DFT results

PET-OMat-S (machine-learned potential) gives Ga3Al2Bi4Sb (P1) a vt (polycrystal) of 1.902 km s⁻¹ and a Debye temperature from elastic constants of 195.9 K.